Calculated properties

compound, space group, system, theory, remark, result
La2Rh3Ge, R-3m, -, DFT-PBEsol, without LO-TO splitting, highest optical phonon frequency at Γ 260 cm^-1
LaCoIrGe2, I-4m2, -, N12, -, mean density of states in a window of roughly ±0.2 eV centred on EF 0.535 states/eV per atom
Ti2Cr, Cmcm, -, SOGGA, -, volume per atom 14.5 Å^3/atom
Ca2MgSe3, P-3m1, -, DFT-PBEsol, -, compression modulus 56 GPa
Sc2PdAg, Fm-3m, -, DFT-r2SCAN, -, single-crystal elastic constant C44 37.72 GPa; isotropic Poisson ratio (VRH) 0.353; longitudinal sound velocity vl (polycrystalline) 4.747 km s⁻¹; polycrystalline transverse sound velocity 2.264 km s⁻¹; Debye characteristic temperature from elastic data 284.6 K
SrH2S2, P-3m1, -, DFT-r2SCAN, -, calculated Eg 3.85 eV
Rh2PtAl3, P4/mmm, on the lattice of Rh2CuAl3, DFT-HSE06, -, mean density of states in a window of roughly ±0.2 eV centred on EF 0.320 states/eV per atom
In5N2AsSb2, R3m, -, PET-OMat-S (machine-learned potential), -, volume per atom 26.0 Å^3/atom